First-principles data

Q: What does RPBE give for the (111) surface of Pd7Te (Fm-3m, No. 225)?
A: The DFT-RPBE adsorption energy E_ads of H is -0.43 eV, the CO adsorption energy (RPBE) is -1.555 eV and the RPBE adsorption energy difference ΔE_H − ΔE_CO is 1.13 eV.